Q: What does r²SCAN give for the (105) face of AlSi₂ (space group I4₁/amd)?
A: The surface energy is 0.9 J m⁻².

Q: What does r²SCAN give for LiCu (space group R-3m)?
A: The phonon-limited resistivity at 300 K along the most conductive direction (r2SCAN) is 8.33 μΩ cm, the r2SCAN electrical resistivity anisotropy ratio (max/min) is 2.09, the electrical resistivity due to phonon scattering at 77 K, calculated with Ziman's formula and the r2SCAN functional is 1.70 μΩ cm, the phonon-limited (1/ρ)(dρ/dT) at T = 300 K from r2SCAN is 0.365 % per K, the τ_Drude (300 K, r2SCAN) is 11.3 fs and the ħω_p (r²SCAN) is 6.56 eV.

Q: What does PBEsol give for ScTi2Ge2N6 (space group R-3m)?
A: The compression modulus is 103 GPa.

Q: What does r²SCAN give for ScTa₃O₆ (space group R-3)?
A: The atomic volume is 14 A^3/atom.